DFT results

LaBrI2 [P21/m]
functional: vdW-DF-cx
energy of formation: -2.32 eV/atom

LiCdN [R3m]
functional: LDA
volume: 13.3 Å³/atom

ScGeSe3 [Cmc21], -0.5% biaxial strain in the (010) plane
functional: rVV10
remark: without LO-TO splitting
top optical phonon: 259 cm-1

NiAsS [Pmn21]
functional: SevenNet-l3i5 (machine-learned potential)
remark: without LO-TO splitting
top optical phonon: 303 cm-1

Cd3HgF8 [Pm]
functional: HSE06
computed band gap: 4.15 eV

Mo2RhAg [Pmmm]
functional: r²SCAN
volume: 15.3 Å³/atom

NbIrLi [P-62m], on the lattice of NbIrZn
functional: r²SCAN
remark: doubtful
density of states within about 0.2 eV of the Fermi level: 0.785 states/eV per atom

PdNiSn4 [P4/mmm]
functional: r2SCAN+SOC
volume: 21.4 Å³/atom